Calculated properties

HSE06 hybrid DFT predicts that a complex of Sc substituting for Ti and Na substituting for Sr in antiferrodistortive TiSrO3 (charge -1, spin 1/2, about C1 symmetry, nucleus: Na with 9 O at 2.52 to 2.89 Å, part of the defect, 2.74 Å from the atom with the most spin) (remark: this charge is never the stable one; some of the distortion may be the host's own; the isotropic part lacks core polarization) has an isotropic hyperfine constant A_iso of ²³Na of -4.52 MHz and an anisotropic ²³Na hyperfine constant b (A∥ = a + 2b) of 0.72 MHz.

DD-PBE0 on HSE06 geometries predicts that Na on Mg's site next to Na on Mg's site in MgO (Fm-3m) (charge -1, spin 1/2, about C2v symmetry, nucleus: Na with 6 O at 2.21 to 2.30 Å, part of the defect, 2.3 Å from the atom with the most spin, mean of 2 alike) (remark: HSE06, which gave the structure, may spread the hole too far; the isotropic part lacks core polarization) has an isotropic hyperfine constant A_iso of ²³Na of -6.27 MHz and an anisotropic ²³Na hyperfine constant b (A∥ = a + 2b) of 3.28 MHz.

r2SCAN on HSE06 geometries gives a complex of Na in an interstitial position and a substitutional Zn impurity in diamond cubic Si (charge 0, spin 1/2, about Cs symmetry, nucleus: Na with 1 Zn at 2.50 Å and 9 Si at 2.54 to 2.83 Å, part of the defect, 2.77 Å from the atom with the most spin) (remark: probably depends on the cell's size; the isotropic part lacks core polarization) an isotropic hyperfine constant A_iso of ²³Na of -1.73 MHz and an anisotropic ²³Na hyperfine constant b (A∥ = a + 2b) of 1.70 MHz.